{"formula": "Ti2V2GeSi", "sg": "P4mm", "case": "neutral Ge vacancy, 24-atom cell, from the pure elements", "xc": "PBEsol", "formation energy [eV]": 4.02}
{"formula": "(0 0 1)-oriented Ca4Mg surface", "sg": "No. 114", "case": "11.5 Å thick film", "xc": "HISS", "remark": "doubtful: the k-mesh, or the interpolation on it, may be too coarse", "E_vac − E_F [eV]": 2.83}